Calculated properties

compound	system	functional	remark	magnitude of the TS imaginary frequency with the slab atoms held fixed [1/cm]	net adsorbate charge at the transition state from Bader analysis [e]	zero-point vibrational energy correction to the forward reaction barrier [eV]
reaction Ni(iPr-amd)2* → Ni(CH3CH(CH2)NC(CH3)NCH(CH3)CH3)(iPr-amd)* + H* on Al/Ni-terminated NiAl(110) precovered with 21.9 Ni per nm²	1.64 nm² cell, iPr-amd: N,N'-diisopropylacetamidinate	rev-vdW-DF2	the barrier may be far too high, as the path may not begin at the reactant's lowest pose; the surface itself rearranges; the program warned about an electronic state	813	-0.57	-0.19